Within DFT-r2SCAN, Al3Mo2Cu (P4/mmm) is found to have a density of states within about 0.2 eV of the Fermi level of 0.499 states/eV per atom.
Within DFT-HSE06, AlZnCu₄ (#12) is found to have a density of states within about 0.2 eV of the Fermi level of 0.217 states/eV per atom.